First-principles data

Within r²SCAN, Y6CoRh (space group Pmn2_1) is found to have a closest Y–Co contact distance of 2.67 angstrom and a closest Y–Rh contact distance of 2.72 angstrom. Within r²SCAN, LaAg5Cl8 (space group I-4) is found to have an average volume of silver atoms by Bader partitioning of 19.9 Å^3, an average volume of lanthanum atoms by Bader partitioning of 19.9 Å^3 and an average volume of chlorine atoms by Bader partitioning of 25.0 Å^3. Within r²SCAN, Fe3Al2B2 (space group P2/m) is found to have a maximum local spin magnetic moment μ_spin within a sphere of 1.73 μB. Within r²SCAN, C15 ZrMo2 is found to have an average volume of zirconium atoms by Bader partitioning of 14.9 Å^3 and an average volume of molybdenum atoms by Bader partitioning of 20.0 Å^3.